DFT results

Measurements on BeS (F-43m) find a band gap of 5.5 eV. When zinc-blende BeS is calculated with HSE06, the calculated E_gap is 4.1 eV.